Computed values

Formula, System, Method, Remark, "VBM shift upon doping, with host-core alignment [eV]", Unfolded spectral weight of the valence band maximum [%], Percentage contribution of antimony to the valence band maximum (VBM) [%], "Change in CBM energy due to doping, with the host atom cores as reference [eV]", Band-unfolding weight of the CBM state [%], Sb character of the CBM [%]
"heavily Sb-doped diamond (Fd-3m, doping concentration 1.4 × 10²¹ cm⁻³, 0.781% of C lattice sites)", "non-SOC calculation, ordered array of neutral impurities, host at its undoped r2SCAN lattice constants", LAK on r²SCAN geometries, not checked against measurements, 0.083, 92, 4.9, -0.119, 96, 7.7